Calculated properties

With HSE06 ΔSCF on r2SCAN geometries, we obtain for an In atom (with a share of the trapped electrons; neighbours O at 2.12, 2.12, 2.13 and 2.16 Å; nearest metal Ga at 3.07 Å; 2.04 Å from the defect) at an O vacancy (charge 0; the missing O was bonded to 2 In and 2 Ga; nearest metals Ga at 1.6 Å, In at 2.0 Å, In at 2.2 Å, Ga at 2.2 Å and Zn at 3.5 Å) in a-InGaZnO (In:Ga:Zn = 2:3:1) (remark: not checked against measurements; a learned potential made the glass) an In 3d BE shift vs. mean In BE of the defect-free film of -0.23 eV.